{"compound": "monoclinic Ba4CdSn11O16(10-1) surface", "space_group": "Pm, No. 6", "method": "r2SCAN", "specific surface energy [J/m^2]": 0.4}
{"compound": "tetragonal Li2CdSnSe4", "space_group": "I-42m, No. 121", "method": "r2SCAN+rVV10", "B_0 [GPa]": 37}
{"compound": "hexagonal DyGaAl", "space_group": "P-6m2, No. 187", "method": "r2SCAN", "D_calc [g/cm³]": 7.08, "energy above the convex hull of competing phases [meV/atom]": 19, "density of states at the Fermi level [per eV per atom]": 0.34}
{"compound": "chalcopyrite CdGeP2", "space_group": "I-42d", "system": "neutral Cd vacancy, Cd-rich", "method": "r2SCAN+rVV10", "E_f [eV]": 2.7}
{"compound": "monoclinic K3BP2(22-1) surface", "space_group": "C2/c, No. 15", "method": "r2SCAN", "specific surface energy [J/m^2]": 0.3}
{"compound": "Zr2ZnN", "space_group": "P63/mmc", "method": "r2SCAN", "net magnetic moment μ [μB per atom]": 0.0}
{"compound": "tetragonal ZrTi2Ga5", "space_group": "I4/mmm, No. 139", "method": "r2SCAN+rVV10", "formation enthalpy [eV/atom]": -0.6}
{"compound": "hexagonal Ti3FeNi12", "space_group": "P-6m2, No. 187", "method": "r2SCAN", "calculated band gap E_g [eV]": 0.0}
{"compound": "hexagonal CaMg4Zn", "space_group": "P6_3/mmc, No. 194", "method": "r2SCAN", "shear modulus G [GPa]": 29, "elastic modulus (E) [GPa]": 69}
{"compound": "tetragonal Cu5Ag3", "space_group": "P4/mmm, No. 123", "method": "RPBE", "remark": "on (001)", "EDL capacitance calculated with the RPBE functional [μF/cm²]": 17.0, "E_pzc from RPBE [V]": -0.58}
{"compound": "Ba2LaSbO6", "space_group": "R-3", "method": "an estimate of Ce³⁺'s light (r2SCAN+U ΔSCF and a learned potential's force constants, scaled to measurement)", "est. Ce(III) 5d-to-4f transition energy in emission [eV]": 3.05}
{"compound": "orthorhombic BaAg3F6", "space_group": "Cmmm, No. 65", "method": "HSE06", "calculated E_g^dir [eV]": 1.25, "calculated energy gap including spin-orbit interaction [eV]": 1.23}